Simulation summary

Bi3W2SbO12 (space group #1)
functional: r2SCAN+rVV10
mass per unit volume: 8.98 g cm⁻³
energy relative to competing phases: 7 meV/atom
cohesion energy: 5.27 eV atom⁻¹

Ho2O2(CN2) (space group #164)
functional: r2SCAN+rVV10
mass per unit volume: 7.05 g cm⁻³
energy relative to competing phases: -67 meV/atom

Ra4ZrO6 (space group #167)
functional: DFT (r2SCAN)
mass per unit volume: 8.27 g cm⁻³
energy relative to competing phases: 58 meV/atom
cohesion energy: 5.54 eV atom⁻¹

Al2Ge4O11 (space group P-1)
functional: r2SCAN+rVV10
mass per unit volume: 5.01 g cm⁻³
energy relative to competing phases: 145 meV/atom
cohesion energy: 5.43 eV atom⁻¹

Sr2ScO3 (space group #71)
functional: DFT (r2SCAN)
mass per unit volume: 5.06 g cm⁻³
energy relative to competing phases: 211 meV/atom
cohesion energy: 5.60 eV atom⁻¹
DOS at EF: 0.27 per eV per atom

Gd2GaSbO7 (space group #74)
functional: DFT (r2SCAN)
mass per unit volume: 7.57 g cm⁻³
energy relative to competing phases: 1 meV/atom
cohesion energy: 5.79 eV atom⁻¹

Sc3Rh4Hg (space group R-3m)
functional: DFT (r2SCAN)
mass per unit volume: 9.44 g cm⁻³
energy relative to competing phases: -10 meV/atom
cohesion energy: 5.14 eV atom⁻¹
DOS at EF: 0.24 per eV per atom

Bi2InTe4 (space group #166)
functional: r2SCAN+rVV10
mass per unit volume: 7.43 g cm⁻³
energy relative to competing phases: 35 meV/atom
cohesion energy: 2.82 eV atom⁻¹
DOS at EF: 0.51 per eV per atom